DFT results

crystal; functional; activation entropy at 298 K and 1 bar (from separated reactants, singlet path) [J/(mol K)]; zero-point contribution to the activation enthalpy (from separated reactants, singlet path) [kJ/mol]
vapor-phase SiCl₂ insertion into a bond of GeCl₄ producing GeCl₃SiCl₃; ωB97X-D3(BJ); -160.4; 2.1